ordered Ta0.6Nb0.4C (C2/m) was studied in r²SCAN, where its E_form equals -0.72 eV per atom.